Relaxed structures from a DFT study of CH3O adsorbed on Ir(211) precovered with 1.6 (Cp) per nm²

They can include metastable forms and reference structures, such as a clean host or a free molecule. Learned potentials proposed many of the starting structures, and made any amorphous part.

A slab (C16H18Ir120O), relaxed in rev-vdW-DF2 with the first 60 atoms held:
155
Lattice="13.643 0 0 -2.7286 13.3674 0 0 0 25" pbc="T T F"
Ir 6.822 0 6
Ir -0.273 1.337 6
Ir 6.276 2.674 6
Ir -0.819 4.01 6
Ir 5.73 5.347 6
Ir -1.364 6.684 6
Ir 5.184 8.02 6
Ir -1.91 9.357 6
Ir 4.639 10.694 6
Ir -2.456 12.031 6
Ir 2.183 0.446 6.788
Ir 8.732 1.782 6.788
Ir 1.637 3.119 6.788
Ir 8.186 4.456 6.788
Ir 1.091 5.792 6.788
Ir 7.64 7.129 6.788
Ir 0.546 8.466 6.788
Ir 7.094 9.803 6.788
Ir 0 11.139 6.788
Ir 6.549 12.476 6.788
Ir 11.187 0.891 7.575
Ir 4.093 2.228 7.575
Ir 10.642 3.565 7.575
Ir 3.547 4.901 7.575
Ir 10.096 6.238 7.575
Ir 3.002 7.575 7.575
Ir 9.55 8.912 7.575
Ir 2.456 10.248 7.575
Ir 9.004 11.585 7.575
Ir 1.91 12.922 7.575
Ir 0 0 8.363
Ir 6.549 1.337 8.363
Ir -0.546 2.674 8.363
Ir 6.003 4.01 8.363
Ir -1.091 5.347 8.363
Ir 5.457 6.684 8.363
Ir -1.637 8.02 8.363
Ir 4.912 9.357 8.363
Ir -2.183 10.694 8.363
Ir 4.366 12.031 8.363
Ir 9.004 0.446 9.151
Ir 1.91 1.782 9.151
Ir 8.459 3.119 9.151
Ir 1.364 4.456 9.151
Ir 7.913 5.792 9.151
Ir 0.819 7.129 9.151
Ir 7.367 8.466 9.151
Ir 0.273 9.803 9.151
Ir 6.822 11.139 9.151
Ir -0.273 12.476 9.151
Ir 4.366 0.891 9.938
Ir 10.914 2.228 9.938
Ir 3.82 3.565 9.938
Ir 10.369 4.901 9.938
Ir 3.274 6.238 9.938
Ir 9.823 7.575 9.938
Ir 2.729 8.912 9.938
Ir 9.277 10.248 9.938
Ir 2.183 11.585 9.938
Ir 8.732 12.922 9.938
Ir 13.341 1.339 10.713
Ir 6.251 2.671 10.724
Ir 12.798 4.004 10.718
Ir 5.706 5.349 10.724
Ir 12.25 6.684 10.729
Ir 5.16 8.012 10.725
Ir 11.712 9.348 10.72
Ir 4.609 10.689 10.726
Ir 11.167 12.023 10.718
Ir 4.066 13.356 10.717
Ir 6.522 12.469 11.448
Ir 2.157 0.433 11.46
Ir 8.703 1.784 11.453
Ir 1.61 3.113 11.452
Ir 8.156 4.465 11.486
Ir 1.07 5.793 11.452
Ir 7.616 7.114 11.481
Ir 0.523 8.472 11.476
Ir 7.071 9.789 11.451
Ir -0.027 11.126 11.483
Ir 9.009 11.578 12.249
Ir 11.191 0.875 12.277
Ir 4.098 2.225 12.277
Ir 10.646 3.585 12.277
Ir 3.553 4.873 12.293
Ir 10.097 6.244 12.288
Ir 3.008 7.594 12.282
Ir 9.562 8.918 12.317
Ir 2.45 10.256 12.284
Ir 1.915 12.924 12.315
Ir 13.636 0.008 13.126
Ir 6.555 1.323 13.106
Ir 13.09 2.686 13.146
Ir 6.005 4.015 13.097
Ir 12.547 5.347 13.122
Ir 5.454 6.69 13.147
Ir -1.631 8.018 13.131
Ir 4.911 9.364 13.135
Ir 11.456 10.686 13.118
Ir 4.369 12.031 13.143
Ir 8.981 0.429 13.775
Ir 1.849 1.784 13.752
Ir 8.442 3.075 13.759
Ir 1.337 4.452 13.773
Ir 0.789 7.089 13.757
Ir 7.333 8.504 13.764
Ir 6.766 11.139 13.768
Ir -0.314 12.5 13.765
Ir 7.862 5.781 13.91
Ir 0.214 9.782 13.905
Ir 10.823 2.173 14.498
Ir 3.169 6.221 14.493
Ir 9.193 10.258 14.534
Ir 8.652 12.948 14.539
Ir 4.298 0.915 14.559
Ir 3.763 3.599 14.639
Ir 10.294 4.84 14.558
Ir 9.738 7.591 14.559
Ir 2.653 8.852 14.558
Ir 2.085 11.578 14.557
C 8.067 5.834 16.097
C 0.407 9.799 16.086
O 9.242 11.659 16.096
H 6.346 3.557 16.168
H -2.34 12.074 16.157
C 5.371 3.09 16.278
C 5.179 1.626 16.369
C 9.158 4.842 16.388
C 8.698 7.164 16.389
C 1.515 8.832 16.385
C 1.012 11.141 16.372
H 7.067 5.651 16.513
H -0.593 9.583 16.484
C 3.759 1.417 16.591
C 3.139 2.771 16.643
H 5.985 0.967 16.699
C 4.18 3.763 16.722
H 8.943 3.835 16.749
C 10.39 5.541 16.655
C 10.103 6.986 16.655
H 1.311 7.821 16.74
H 8.11 8.011 16.746
C 2.731 9.555 16.657
C 2.418 10.995 16.653
H 0.396 11.972 16.714
C 10.45 11.897 16.835
H 2.104 2.943 16.933
H 4.109 4.774 17.118
H 3.329 0.586 17.151
H 11.257 5.113 17.157
H 10.741 7.711 17.162
H 3.607 9.146 17.161
H 3.038 11.728 17.172
H 10.649 11.013 17.463
H 10.293 12.781 17.472

A slab (C16H18Ir120O), relaxed in rev-vdW-DF2 with the first 60 atoms held:
155
Lattice="13.643 0 0 -2.7286 13.3674 0 0 0 25" pbc="T T F"
Ir 6.822 0 6
Ir -0.273 1.337 6
Ir 6.276 2.674 6
Ir -0.819 4.01 6
Ir 5.73 5.347 6
Ir -1.364 6.684 6
Ir 5.184 8.02 6
Ir -1.91 9.357 6
Ir 4.639 10.694 6
Ir -2.456 12.031 6
Ir 2.183 0.446 6.788
Ir 8.732 1.782 6.788
Ir 1.637 3.119 6.788
Ir 8.186 4.456 6.788
Ir 1.091 5.792 6.788
Ir 7.64 7.129 6.788
Ir 0.546 8.466 6.788
Ir 7.094 9.803 6.788
Ir 0 11.139 6.788
Ir 6.549 12.476 6.788
Ir 11.187 0.891 7.575
Ir 4.093 2.228 7.575
Ir 10.642 3.565 7.575
Ir 3.547 4.901 7.575
Ir 10.096 6.238 7.575
Ir 3.002 7.575 7.575
Ir 9.55 8.912 7.575
Ir 2.456 10.248 7.575
Ir 9.004 11.585 7.575
Ir 1.91 12.922 7.575
Ir 0 0 8.363
Ir 6.549 1.337 8.363
Ir -0.546 2.674 8.363
Ir 6.003 4.01 8.363
Ir -1.091 5.347 8.363
Ir 5.457 6.684 8.363
Ir -1.637 8.02 8.363
Ir 4.912 9.357 8.363
Ir -2.183 10.694 8.363
Ir 4.366 12.031 8.363
Ir 9.004 0.446 9.151
Ir 1.91 1.782 9.151
Ir 8.459 3.119 9.151
Ir 1.364 4.456 9.151
Ir 7.913 5.792 9.151
Ir 0.819 7.129 9.151
Ir 7.367 8.466 9.151
Ir 0.273 9.803 9.151
Ir 6.822 11.139 9.151
Ir -0.273 12.476 9.151
Ir 4.366 0.891 9.938
Ir 10.914 2.228 9.938
Ir 3.82 3.565 9.938
Ir 10.369 4.901 9.938
Ir 3.274 6.238 9.938
Ir 9.823 7.575 9.938
Ir 2.729 8.912 9.938
Ir 9.277 10.248 9.938
Ir 2.183 11.585 9.938
Ir 8.732 12.922 9.938
Ir 6.794 0.005 10.725
Ir 13.346 1.338 10.721
Ir 6.255 2.669 10.733
Ir 12.798 3.999 10.729
Ir 5.706 5.338 10.726
Ir 12.251 6.68 10.718
Ir 5.155 8.011 10.715
Ir 11.706 9.348 10.714
Ir 4.61 10.691 10.715
Ir 11.166 12.032 10.717
Ir 2.156 0.448 11.483
Ir 8.711 1.79 11.478
Ir 1.619 3.103 11.476
Ir 8.167 4.438 11.479
Ir 1.07 5.782 11.452
Ir 7.609 7.113 11.454
Ir 0.517 8.461 11.452
Ir 7.061 9.798 11.454
Ir -0.027 11.143 11.461
Ir 6.52 12.482 11.453
Ir 9.007 11.593 12.245
Ir 11.2 0.892 12.318
Ir 4.096 2.219 12.288
Ir 10.644 3.561 12.291
Ir 3.559 4.887 12.283
Ir 10.107 6.224 12.279
Ir 2.993 7.601 12.29
Ir 9.55 8.927 12.277
Ir 2.455 10.253 12.273
Ir 1.92 12.923 12.32
Ir 13.638 0.005 13.122
Ir 6.555 1.339 13.138
Ir -0.54 2.678 13.133
Ir 6.006 4.007 13.129
Ir 12.548 5.346 13.121
Ir 5.451 6.69 13.143
Ir 12.004 8.008 13.145
Ir 4.917 9.352 13.097
Ir 11.457 10.685 13.127
Ir 4.368 12.035 13.109
Ir 8.991 0.397 13.765
Ir 1.321 4.483 13.757
Ir 7.87 5.824 13.762
Ir 0.792 7.122 13.771
Ir 7.341 8.472 13.774
Ir 0.219 9.78 13.753
Ir 6.775 11.123 13.767
Ir -0.299 12.44 13.767
Ir 1.848 1.776 13.905
Ir 8.401 3.113 13.908
Ir 3.173 6.214 14.49
Ir 9.715 7.589 14.498
Ir 9.211 10.196 14.537
Ir 8.657 12.882 14.534
Ir 4.276 0.859 14.563
Ir 10.837 2.182 14.565
Ir 3.725 3.59 14.562
Ir 10.275 4.93 14.557
Ir 2.689 8.858 14.633
Ir 2.139 11.535 14.561
C 2.027 1.837 16.085
C 8.598 3.16 16.092
O 9.246 11.612 16.099
H 5.057 9.836 16.182
H -2.336 12.032 16.159
C 3.976 9.912 16.276
C 3.11 0.843 16.374
C 9.695 2.18 16.39
C 2.663 3.164 16.385
C 9.215 4.498 16.382
C 3.249 11.2 16.36
H 1.022 1.643 16.481
H 7.595 2.955 16.487
C 1.783 9.381 16.642
C 1.853 10.868 16.591
H 9.483 1.171 16.745
C 4.345 1.531 16.659
C 10.918 2.892 16.66
C 4.065 2.979 16.662
H 2.076 4.013 16.737
C 10.62 4.334 16.658
H 8.618 5.341 16.731
C 3.118 8.848 16.723
H 3.751 12.114 16.686
H 0.142 13.204 16.717
C 10.452 11.865 16.836
H 0.885 8.833 16.924
H 3.428 7.882 17.116
H 5.196 1.098 17.188
H 11.785 2.473 17.173
H 4.701 3.701 17.175
H 11.249 5.067 17.163
H 1.152 11.478 17.162
H 10.651 10.991 17.476
H 10.291 12.758 17.462

A slab (C16H18Ir120O), relaxed in rev-vdW-DF2 with the first 60 atoms held:
155
Lattice="13.643 0 0 -2.7286 13.3674 0 0 0 25" pbc="T T F"
Ir 6.822 0 6
Ir -0.273 1.337 6
Ir 6.276 2.674 6
Ir -0.819 4.01 6
Ir 5.73 5.347 6
Ir -1.364 6.684 6
Ir 5.184 8.02 6
Ir -1.91 9.357 6
Ir 4.639 10.694 6
Ir -2.456 12.031 6
Ir 2.183 0.446 6.788
Ir 8.732 1.782 6.788
Ir 1.637 3.119 6.788
Ir 8.186 4.456 6.788
Ir 1.091 5.792 6.788
Ir 7.64 7.129 6.788
Ir 0.546 8.466 6.788
Ir 7.094 9.803 6.788
Ir 0 11.139 6.788
Ir 6.549 12.476 6.788
Ir 11.187 0.891 7.575
Ir 4.093 2.228 7.575
Ir 10.642 3.565 7.575
Ir 3.547 4.901 7.575
Ir 10.096 6.238 7.575
Ir 3.002 7.575 7.575
Ir 9.55 8.912 7.575
Ir 2.456 10.248 7.575
Ir 9.004 11.585 7.575
Ir 1.91 12.922 7.575
Ir 0 0 8.363
Ir 6.549 1.337 8.363
Ir -0.546 2.674 8.363
Ir 6.003 4.01 8.363
Ir -1.091 5.347 8.363
Ir 5.457 6.684 8.363
Ir -1.637 8.02 8.363
Ir 4.912 9.357 8.363
Ir -2.183 10.694 8.363
Ir 4.366 12.031 8.363
Ir 9.004 0.446 9.151
Ir 1.91 1.782 9.151
Ir 8.459 3.119 9.151
Ir 1.364 4.456 9.151
Ir 7.913 5.792 9.151
Ir 0.819 7.129 9.151
Ir 7.367 8.466 9.151
Ir 0.273 9.803 9.151
Ir 6.822 11.139 9.151
Ir -0.273 12.476 9.151
Ir 4.366 0.891 9.938
Ir 10.914 2.228 9.938
Ir 3.82 3.565 9.938
Ir 10.369 4.901 9.938
Ir 3.274 6.238 9.938
Ir 9.823 7.575 9.938
Ir 2.729 8.912 9.938
Ir 9.277 10.248 9.938
Ir 2.183 11.585 9.938
Ir 8.732 12.922 9.938
Ir 6.795 0 10.726
Ir 13.34 1.338 10.715
Ir 6.255 2.664 10.723
Ir 12.797 4.004 10.726
Ir 5.706 5.341 10.723
Ir 12.253 6.683 10.726
Ir 5.155 8.021 10.717
Ir 11.711 9.349 10.716
Ir 4.609 10.688 10.726
Ir 11.166 12.022 10.716
Ir 1.617 3.118 11.449
Ir 7.067 9.798 11.447
Ir 2.153 0.436 11.457
Ir 8.702 1.787 11.48
Ir 8.164 4.438 11.487
Ir 1.072 5.795 11.456
Ir 7.615 7.117 11.452
Ir 0.517 8.467 11.482
Ir -0.028 11.123 11.482
Ir 6.52 12.477 11.453
Ir 9.005 11.595 12.248
Ir 11.195 0.89 12.311
Ir 4.087 2.255 12.294
Ir 10.642 3.557 12.284
Ir 3.552 4.906 12.279
Ir 10.113 6.222 12.282
Ir 3.006 7.577 12.317
Ir 9.551 8.927 12.281
Ir 2.454 10.239 12.283
Ir 1.923 12.906 12.278
Ir 13.633 0.006 13.114
Ir 6.547 1.331 13.149
Ir -0.539 2.67 13.137
Ir 6.008 4.007 13.095
Ir -1.085 5.338 13.135
Ir 5.46 6.7 13.105
Ir 12.002 8.014 13.137
Ir 4.915 9.357 13.143
Ir 11.45 10.687 13.123
Ir 4.366 12.023 13.135
Ir 8.986 0.399 13.763
Ir 1.888 1.777 13.774
Ir 1.317 4.432 13.753
Ir 7.883 5.826 13.761
Ir 0.787 7.093 13.764
Ir 7.339 8.473 13.775
Ir 6.771 11.12 13.768
Ir -0.317 12.502 13.759
Ir 8.406 3.109 13.912
Ir 0.207 9.8 13.9
Ir 4.262 0.865 14.492
Ir 9.715 7.591 14.502
Ir 9.212 10.194 14.543
Ir 8.657 12.882 14.53
Ir 10.843 2.18 14.555
Ir 3.783 3.511 14.642
Ir 10.278 4.926 14.558
Ir 3.225 6.192 14.56
Ir 2.633 8.881 14.556
Ir 2.086 11.609 14.557
C 8.62 3.14 16.099
C 0.384 9.86 16.082
O 9.249 11.616 16.095
H 6.145 4.568 16.166
H -2.335 12.042 16.155
C 5.065 4.616 16.279
C 9.723 2.164 16.388
C 9.235 4.48 16.39
C 4.315 5.887 16.371
C 1.465 8.862 16.367
C 1.026 11.183 16.382
H 7.63 2.916 16.515
H -0.62 9.663 16.478
C 2.886 4.036 16.646
C 2.927 5.524 16.593
H 9.515 1.154 16.744
C 10.947 2.879 16.651
C 4.234 3.53 16.723
C 10.643 4.32 16.654
H 4.8 6.809 16.698
H 1.219 7.855 16.704
C 2.702 9.544 16.653
C 2.428 10.992 16.657
H 0.446 12.035 16.738
H 8.643 5.322 16.75
C 10.454 11.869 16.832
H 2.002 3.472 16.938
H 11.821 2.461 17.15
H 4.564 2.572 17.121
H 11.272 5.054 17.157
H 2.206 6.122 17.153
H 3.557 9.111 17.175
H 3.073 11.711 17.162
H 10.654 10.994 17.472
H 10.294 12.761 17.459
